DFT results

gas-phase dissociative electron attachment e⁻ + ReO2Me → ReO2⁻ + CH3; PBE0-D3(BJ)//ωB97X-D3(BJ) (remark: not checked against measurements); 0 K thermochemical threshold energy 0.97 eV
ZnMe2 adsorbed on Si0.5Ge0.5(100)-(2×1), with one H on each dimer atom, coverage 0.82 per nm², intact; r2SCAN+rVV10 (remark: one random arrangement of the alloy; at best metastable, as a reacted form is lower in r2SCAN+rVV10); Q_Bader(adsorbate), net -0.02 e; adsorption-induced vacuum level shift 0.02 eV
the gas-phase reaction Ru(dmbd)(CO)2 + C6H5OH → RuH(OC6H5)(dmbd)(CO)2, second reactant: a molecular model of a phenolic hydroxyl; surface modeled: an oxidised carbon mask, or a resist; dmbd: 2,3-dimethylbutadiene; transition-state theory with Eckart tunneling on ωB97M-V//ωB97X-D3(BJ) (remark: not checked against measurements; part of the path wasn't followed, so the barrier may be higher); log₁₀ of the rate coefficient in cm³ molecule⁻¹ s⁻¹ at 100 °C in the high-pressure limit -25.6; log₁₀ of the rate coefficient in cm³ molecule⁻¹ s⁻¹ at 200 °C in the high-pressure limit -23.7; log₁₀ of the rate coefficient in cm³ molecule⁻¹ s⁻¹ at 300 °C in the high-pressure limit -22.4; log₁₀ of the rate coefficient in cm³ molecule⁻¹ s⁻¹ at 400 °C in the high-pressure limit -21.5
Mo(110) (clean surface), reaction Mo(MeCp)(CO)2(NO) → O* + C8H7MoNO2* (Mo(MeCp)(CO)2(NO) = dicarbonyl(methylcyclopentadienyl)(nitrosyl)molybdenum) at a full inhibitor layer of (dimethylamino)trimethylsilane (bound by SiMe3(NMe2) → SiC5H14N* + ½ H2; 2.0 per nm²), less one molecule per cell,, cell footprint 1.54 nm²; r2SCAN+rVV10 (remark: an unconfirmed saddle); length of the reacting N–O bond in the transition-state structure 1.64 Å; length of the reacting N–Mo bond in the transition-state structure 2.02 Å; length of the reacting O–Mo bond in the transition-state structure 2.78 Å
cubic RuTi (Pm-3m), Al_Ti, element-rich limits at μ_i = μ_i(pure element) or where a vacancy formation energy reaches zero, other compounds neglected; PBEsol on r2SCAN geometries (remark: not checked against measurements); dissolution energy of Al from bulk Al (Ru-rich) -1.89 eV; dissolution energy of Al from bulk Al (Ti-rich) -0.38 eV
180° domain boundary on (11-20) in wurtzite Zn0.750Ca0.250O, armchair IDB, one randomly generated alloy supercell, N = 240 sites; r2SCAN+rVV10; average bond length of Zn in the domain interior 1.985 Å; average bond length of Ca in the domain interior 2.232 Å; average length of the bonds formed by Zn at the domain boundary 1.989 Å; average length of the bonds formed by Ca at the domain boundary 2.272 Å
NbF3Cl + Cl⁺ + 2e⁻ channel in the electron ionization of gas-phase NbF3Cl2; PBE0-D3(BJ)//ωB97X-D3(BJ) (remark: not checked against measurements); 0 K thermochemical threshold energy 16.40 eV
amorphous SiO2 film surface with an areal OH density of 4.1/nm², reaction EtOH → OEt* + H* (by O-H scission, opening one of the surface's Si-O bonds; EtOH = ethanol), cell footprint 1.45 nm²; ωB97M-V//r2SCAN+rVV10 (remark: not checked against measurements; one patch of a glass that a learned potential made; the slab has a lower form); energy change of reaction from isolated reactants to adsorbed products -0.81 eV